We ran HSE06 on orthorhombic LiFeSe2 in Pna21, orthorhombic and found that its maximum local magnetic moment is 3.76 μB, its J_s is 0.00 T and its magnetic energy difference ΔE = E_other − E_FM (lowest-energy other order) is -320 meV per magnetic atom. We ran r2SCAN on tetragonal LiMn2Fe4S8 in P-42m, tetragonal and found that its maximum local magnetic moment is 4.07 μB, its J_s is 0.34 T, its magnitude of the spin polarization at the Fermi level is 100 % and its magnetic energy difference ΔE = E_other − E_FM (lowest-energy other order) is -363.2 meV per magnetic atom. We ran r2SCAN on triclinic Na7Re2N7 in P1, triclinic and found that its theoretical density is 3.93 g/cc, its energy relative to competing phases is 28 meV/atom and its E_coh is 3.92 eV/atom. When Sc3NiPd2Al3 in P-62m is calculated with r2SCAN, the magnetization M is 0.0 Bohr magnetons per atom. We ran r2SCAN on cubic Lu3TlB in Pm-3m, cubic and found that its bulk elastic modulus is 69 GPa. When tetragonal Cs3Ca2Br7 in I4/mmm, tetragonal is calculated with HSE06, the calculated lowest direct bandgap is 5.82 eV. When cubic CsCdH3 in Pm-3m, cubic is calculated with r2SCAN, the ΔE_f is -0.1 eV/atom. When tetragonal CrOF2 in I41/amd, tetragonal is calculated with r2SCAN+U, the theoretical density is 2.88 g/cc and the electronic density of states at the Fermi level N(E_F) is 0.114 per eV per atom.